Formula; Space group; Case; Functional; Remark; Result
In2Al3As5; I-4m2; at 3 GPa; PET-MAD-S 1.6 (machine-learned potential); without LO-TO splitting; ω_max(Γ) 394 cm^-1
Ag₂HgBr₂I₂; #1; +1.5% biaxial strain in the (010) plane; PBEsol; -; frequency of the lowest Γ-point optical mode (negative values denote imaginary frequencies) 25.99 cm^-1
ordered AlP₀.₅Sb₀.₅; #26; -1.2% uniaxial strain along [001]; HISS; -; theoretical minimum direct band gap 1.717 eV
Sr2SnO4; Cmce; -3% biaxial strain in the (100) plane, other dimensions held; mBEEF; -; "elastic strain energy 29.01 meV per atom; ⟨σ∥⟩ (tension positive) -10.52 GPa"